crystal & symmetry & case & method & remark & formation energy [eV] \\
\hline
Al4N3P & Cmc21 & neutral N vacancy (VN) (site 1 of 2), 48-atom cell, from the pure elements & DFT (PBEsol) & - & 3.98 \\
Y2Sc4InN7 & Imm2 & neutral N vacancy (VN) (site 4 of 7), 28-atom cell, from the pure elements & MS1 & doubtful: it includes the strain energy of another functional's geometry & 3.83 \\
Pt9ZnSn2 & P4/mmm & neutral Sn-on-Pt antisite defect (SnPt) (site 4 of 4), 24-atom cell, from the pure elements & r2SCAN meta-GGA & - & -0.17 \\
TaNb5As2P4 & P1 & neutral P-on-Ta antisite defect (PTa), 48-atom cell, from the pure elements & BLYP & doubtful: it includes the strain energy of another functional's geometry & 4.15 \\
In2Al4PSb5 & P1 & neutral P-on-Al antisite defect (PAl) (site 1 of 4), 24-atom cell, from the pure elements & r2SCAN meta-GGA & - & 2.10 \\
Ca3Ag2Zn7 & C2/m & neutral Ca-on-Ag antisite defect (CaAg), 36-atom cell, from the pure elements & DFT (PBEsol) & - & 0.68 \\
Cd4SSeTe2 & Pmm2 & neutral Se-on-Te antisite defect (SeTe), 32-atom cell, from the pure elements & DFT-LDA & doubtful: it includes the strain energy of another functional's geometry & -0.29 \\
Rb2LiAlH6 & P-3m1 & neutral Al-on-Li antisite defect (AlLi), 60-atom cell, from the pure elements & DFT (PBEsol) & - & 2.88 \\
SrCuP & P-6m2 & neutral interstitial He atom (He_i), 24-atom cell, from the pure elements & HSE06 hybrid DFT & doubtful: it includes the strain energy of another functional's geometry & 0.98 \\
V2Co2Au & P4/mbm & neutral Au vacancy (Vac_Au), 30-atom cell, from the pure elements & DFT (PBEsol) & - & 2.27 \\
CoCu4Al2 & I4mm & neutral Cu-on-Al antisite defect (CuAl) (site 1 of 2), 35-atom cell, from the pure elements & DFT (PBEsol) & - & -0.36 \\
TaNb7 & I4/mmm & neutral Nb vacancy (VNb) (site 3 of 3), 32-atom cell, Ta-rich & DFT (PBEsol) & - & 3.02 \\